Computed values

A neutral O vacancy (site 3 of 3) in a sheet of H2Al2SO3 (32-atom cell) was studied in PBEsol, where its height between the outermost atoms equals 5.880 Å, its mean outward shift of the defect site's first shell of neighbours equals -1.003 Å and its largest shift of a host atom equals 1.007 Å.
The Vac_Ti^{×} defect in a sheet of TiMgSnTe4 (28-atom cell) was studied in PBE, where its height between the outermost atoms equals 11.01 Å, its mean outward shift of the defect site's first shell of neighbours equals 0.007 Å and its largest shift of a host atom equals 0.474 Å.
The Vac_S^{×} defect in a sheet of AsSbSTe2 (under +1.5% of biaxial strain in its plane, 35-atom cell) was studied in PBEsol, where its height between the outermost atoms equals 6.748 Å, its mean outward shift of the defect site's first shell of neighbours equals -0.004 Å and its largest shift of a host atom equals 0.187 Å.
Within PBE, the Cd_Te^{×} defect (next to 3 Ni and 3 Ti) in a sheet of TiNiCdTe4 (28-atom cell) is found to have a height between the outermost atoms of 10.83 Å, a mean outward shift of the defect site's first shell of neighbours of 0.060 Å and a largest shift of a host atom of 0.192 Å.
The Se_Te^{×} defect in a sheet of Sb2Se2Te (35-atom cell) was studied in LDA, where its height between the outermost atoms equals 6.912 Å, its mean outward shift of the defect site's first shell of neighbours equals -0.024 Å and its largest shift of a host atom equals 0.039 Å.
Within PBEsol, the Vac_Se^{×} defect in a sheet of Al2SeS (36-atom cell) is found to have a height between the outermost atoms of 5.123 Å, a mean outward shift of the defect site's first shell of neighbours of -0.282 Å and a largest shift of a host atom of 0.349 Å.
A (0001) thin film of Ga2O3 (about 9 Å thick, with Y for the outermost Ga) was studied in PBE (remark: doubtful), where its height between the outermost atoms equals 8.172 Å.
Within PBE, a (0001) thin film of Te (about 14 Å thick, with S for the outermost Te) is found to have a height between the outermost atoms of 10.25 Å.
The As_B^{×} defect in a sheet of BAs (32-atom cell) was studied in r2SCAN, where its height between the outermost atoms equals 1.406 Å, its mean outward shift of the defect site's first shell of neighbours equals 0.039 Å and its largest shift of a host atom equals 0.638 Å.
A neutral Se vacancy in a sheet of HfSSe (36-atom cell) was studied in LDA, where its height between the outermost atoms equals 3.204 Å, its mean outward shift of the defect site's first shell of neighbours equals 0.354 Å and its largest shift of a host atom equals 0.356 Å.
A neutral W vacancy (site 1 of 2) in a sheet of W2MoS6 (27-atom cell) was studied in LDA, where its height between the outermost atoms equals 3.123 Å, its mean outward shift of the defect site's first shell of neighbours equals -0.020 Å and its largest shift of a host atom equals 0.064 Å.
Within rev-vdW-DF2, the Ge_Sb^{×} defect (site 2 of 2) in a sheet of GeSb2Se4 (28-atom cell) is found to have a height between the outermost atoms of 10.50 Å, a mean outward shift of the defect site's first shell of neighbours of -0.041 Å and a largest shift of a host atom of 0.169 Å.
A neutral Ga-on-Se antisite in a sheet of GaSe (36-atom cell) was studied in PBEsol, where its height between the outermost atoms equals 4.915 Å, its mean outward shift of the defect site's first shell of neighbours equals 0.187 Å and its largest shift of a host atom equals 0.216 Å.
The Bi_W defect in a sheet of WTe2 (under -0.75% of biaxial strain in its plane, 14.3% Bi) was studied in PBE, where its height between the outermost atoms equals 4.040 Å, its mean distance from the doped site to its 6 nearest neighbours equals 2.967 Å and its change in area per atom equals 0.000 %.
An atomically thin sheet of Fe2AsI (P4mm, #99) (2 layers) was studied in PBE+D3(BJ) (remark: doubtful), where its height between the outermost atoms equals 9.822 Å and its mean spacing of the layers equals 6.147 Å.
Within PBEsol, the Si_Sb defect (site 3 of 4) in a sheet of SnGeSb4Se8 (12.5% Si) is found to have a height between the outermost atoms of 10.49 Å, a mean distance from the doped site to its 6 nearest neighbours of 2.704 Å and a change in area per atom of -2.427 %.
The Vac_Te^{×} defect (next to 3 Ge) in a sheet of GeSb2Te4 (28-atom cell) was studied in PBE, where its height between the outermost atoms equals 11.19 Å, its mean outward shift of the defect site's first shell of neighbours equals 0.216 Å and its largest shift of a host atom equals 0.291 Å.
The Vac_Sn^{×} defect (next to 3 S and 3 Se) in a sheet of Sn2HfS4Se2 (27-atom cell) was studied in PBE, where its height between the outermost atoms equals 3.485 Å, its mean outward shift of the defect site's first shell of neighbours equals -0.380 Å and its largest shift of a host atom equals 2.341 Å.
The Vac_Se^{×} defect (next to 2 Ti and 1 Zr) in a sheet of SnTiZrSe6 (27-atom cell) was studied in PBEsol, where its height between the outermost atoms equals 3.434 Å, its mean outward shift of the defect site's first shell of neighbours equals 0.356 Å and its largest shift of a host atom equals 0.590 Å.
Within PBEsol, the Te_Mo^{×} defect in a sheet of MoTe2 (36-atom cell) is found to have a height between the outermost atoms of 4.240 Å, a mean outward shift of the defect site's first shell of neighbours of 0.244 Å and a largest shift of a host atom of 0.491 Å.
Within r2SCAN, P substituting for C in a sheet of C (2.08% P) (remark: doubtful) is found to have a height between the outermost atoms of 1.160 Å.
Within PBEsol, the Al_Ti defect in a sheet of TiZrSe4 (under +0.5% of biaxial strain in its plane, 25% Al) is found to have a height between the outermost atoms of 3.247 Å, a mean distance from the doped site to its 6 nearest neighbours of 2.585 Å and a change in area per atom of 0.000 %.
Within PBEsol, the Se_Nb^{×} defect in a sheet of NbSSe (36-atom cell) is found to have a height between the outermost atoms of 3.389 Å, a mean outward shift of the defect site's first shell of neighbours of 0.137 Å and a largest shift of a host atom of 0.284 Å.
As substituting for S (4-fold site) in a sheet of HfS3 (4.17% As) was studied in PBEsol, where its height between the outermost atoms equals 5.956 Å, its mean distance from the doped site to its 4 nearest neighbours equals 2.724 Å and its change in area per atom equals -0.103 %.
Within PBE, the Vac_S^{×} defect in a sheet of WS2 (36-atom cell) is found to have a height between the outermost atoms of 3.263 Å, a mean outward shift of the defect site's first shell of neighbours of -0.021 Å and a largest shift of a host atom of 0.094 Å.
The Vac_Se^{×} defect in a sheet of Mo3Se2S4 (36-atom cell) was studied in PBE, where its height between the outermost atoms equals 3.475 Å, its mean outward shift of the defect site's first shell of neighbours equals -0.004 Å and its largest shift of a host atom equals 0.102 Å.
Within PBE, a neutral P vacancy (site 1 of 2) in a sheet of AgP2BiSe6 (30-atom cell) is found to have a height between the outermost atoms of 3.960 Å, a mean outward shift of the defect site's first shell of neighbours of -0.491 Å and a largest shift of a host atom of 1.033 Å.
The S_Se^{×} defect in a sheet of Sn2SeS3 (36-atom cell) was studied in PBE, where its height between the outermost atoms equals 3.294 Å, its mean outward shift of the defect site's first shell of neighbours equals -0.002 Å and its largest shift of a host atom equals 0.033 Å.
Ge substituting for Sb in a sheet of ScSbSTe2 (14.3% Ge) was studied in PBE, where its height between the outermost atoms equals 6.846 Å, its mean distance from the doped site to its 6 nearest neighbours equals 2.987 Å and its change in area per atom equals -1.207 %.
The Bi_In^{×} defect in a sheet of InBiBr6 (under +2.4% of biaxial strain in its plane, 32-atom cell) was studied in PBEsol, where its height between the outermost atoms equals 3.356 Å, its mean outward shift of the defect site's first shell of neighbours equals 0.172 Å and its largest shift of a host atom equals 0.188 Å.
The Vac_Te^{×} defect (next to 3 Ge) in a sheet of GeBiSbTe4 (28-atom cell) was studied in PBEsol, where its height between the outermost atoms equals 11.07 Å, its mean outward shift of the defect site's first shell of neighbours equals 0.164 Å and its largest shift of a host atom equals 0.197 Å.
The Vac_Sb^{×} defect in a sheet of GeYSbTe4 (28-atom cell) was studied in rVV10, where its height between the outermost atoms equals 11.46 Å, its mean outward shift of the defect site's first shell of neighbours equals 0.006 Å and its largest shift of a host atom equals 0.168 Å.